{"compound": "Pt6AgSb", "space_group": "Fm-3m", "method": "r2SCAN", "NN Pt–Ag separation [Å]": 2.83, "NN Pt–Sb separation [Å]": 2.83}